Computed values

formula & system & theory & remark & interstitial-H binding energy (positive if bound) relative to 2 separate H_i 4.0 Å into amorphous SiO$_2$, Fermi energy at the a-ZrO$_2$ gap center [eV] \\
\hline
V_O with 2 added H near the a-ZrO$_2$/a-SiO$_2$ interface & 0.3 angstroms inside the ZrO$_2$ (amorphous) from interface 1 & r2SCAN & one site in one model; a lower structure may be missing; binding against interstitial H probably comes from the glass's unlike sites, not an attraction; not checked against measurements & 1.42 \\